DFT results

Al at the Σ5 (210)[001] symmetric tilt grain boundary in fcc Cu, most stable site, one solute atom per 0.86 nm² by r²SCAN -> shortest Al–Cu interatomic distance involving the solute 2.63 Å, net atomic charge of the Al solute (Bader) 1.44 e, volume of the Voronoi polyhedron around the Al solute 13.6 Å³